Calculated properties

Q: What does DFT (PBE) give for the (100) surface of VWMoSi6 in Fmm2 (4.5 Å film)?
A: The γ_surf is 2.1 J/m2.

In experiments on ZrO2 (monoclinic, P21/c), the mean surface energy is 3.4 J/m² (surface enthalpy, anhydrous surface, averaged over facets, calorimetry on nanoparticles).
Task: estimate the DFT (LDA) result for the ferroelectric orthorhombic zirconia (100) surface (7.9 Å thick) (remark: doubtful: it includes the strain energy of another functional's geometry).
Answer: γ_surf 1.7 J/m2

Q: What does LDA+U give for the dicalcium cuprate (001) surface in Immm (6.0 Å thick) (remark: doubtful: it includes the strain energy of another functional's geometry)?
A: The γ_surf is 1.0 J/m2.

Task: estimate the DFT (r2SCAN) result for the InGa (110) surface in Pm-3m (15.0 Å thick).
Answer: γ_surf 0.3 J/m2

Task: estimate the rigid-ion Morse (force field) result for the rutile germanium dioxide (100) surface (8.9 Å thick).
Answer: γ_surf 2.1 J/m2

Task: estimate the r2SCAN+D3(BJ)-ATM result for the In4AlN2Sb3 (11-20) surface in R3m (8.3 Å thick) (remark: doubtful: it includes the strain energy of another functional's geometry).
Answer: γ_surf 0.3 J/m2

Task: estimate the LDA (VWN) result for the VWSi4 (010) surface in Cmmm (15.6 Å thick) (remark: doubtful: it includes the strain energy of another functional's geometry).
Answer: γ_surf 2.6 J/m2

Q: What does SevenNet-0 (machine-learned potential) give for the (110) surface of IrCo3 in Cmc21 (4.4 Å film) (remark: doubtful)?
A: The γ_surf is 2.2 J/m2.

Task: estimate the DFT (r2SCAN) result for the tetragonal silver gallium sulfide (110) surface (10.0 Å thick) (remark: doubtful: it includes the strain energy of another functional's geometry).
Answer: γ_surf 0.4 J/m2

Q: What does DFT (PBEsol) give for the tungsten mononitride (10-10) surface in P6_3mc (10.0 Å thick)?
A: The γ_surf is 1.4 J/m2.

Task: estimate the DFT (PBE) result for the GaAlN2 (11-20) surface in P3m1 (4.8 Å thick).
Answer: γ_surf 2.0 J/m2

Q: What does DFT (PBE) give for the PdNi (11-20) surface in P-6m2 (8.1 Å thick)?
A: The γ_surf is 1.6 J/m2.

Task: estimate the DFT (PBEsol) result for the (11-20) surface of HfZr in P-6m2 (4.8 Å film) (remark: doubtful: it includes the strain energy of another functional's geometry).
Answer: γ_surf 1.9 J/m2

Q: What does DFT (r2SCAN) give for the MgCdS2 (11-20) surface in P3m1 (12.2 Å thick)?
A: The γ_surf is 0.5 J/m2.

Task: estimate the DFT (PBEsol) result for the rutile hafnium oxide (100) surface (12.0 Å thick).
Answer: γ_surf 1.4 J/m2

Q: What does r2SCAN+rVV10 give for the La2ScFeO6 (11-20) surface in P-6m2 (7.6 Å thick) (remark: not the ground state; doubtful: it includes the strain energy of another functional's geometry)?
A: The γ_surf is 0.8 J/m2.

Task: estimate the DFT (PBEsol) result for the BiGaO3 (11-20) surface in R3c (8.3 Å thick).
Answer: γ_surf 1.0 J/m2

Task: estimate the DFT (PBEsol) result for the Ga2NAs (11-20) surface in P3m1 (3.6 Å thick).
Answer: γ_surf 0.2 J/m2

Q: What does optB88-vdW give for the AlBN2 (010) surface in Cm (5.4 Å thick) (remark: doubtful: it includes the strain energy of another functional's geometry)?
A: The γ_surf is 1.8 J/m2.

Task: estimate the DFT (PBEsol) result for the InGaSb2 (11-20) surface in P3m1 (9.1 Å thick) (remark: doubtful: it includes the strain energy of another functional's geometry).
Answer: γ_surf 0.4 J/m2

Q: What does DFT (LDA) give for the (100) surface of GeTiO4 in Cmmm (6.4 Å film) (remark: doubtful: it includes the strain energy of another functional's geometry)?
A: The γ_surf is 0.7 J/m2.

As measured, SiO2 (quartz, P3121) has a mean surface energy of 0.78 J/m² (powder).
Q: What does Vashishta (force field) give for the alpha-quartz silica (0001) surface in P3_221 (7.3 Å thick)?
A: The γ_surf is 0.3 J/m2.

Task: estimate the DFT (PBEsol) result for the cobalt monoboride (010) surface in Cmcm (10.7 Å thick).
Answer: γ_surf 2.9 J/m2

Q: What does MACE-MPA-0 (machine-learned potential) give for the HZO (010) surface in Pc (15.2 Å thick)?
A: The γ_surf is 1.5 J/m2.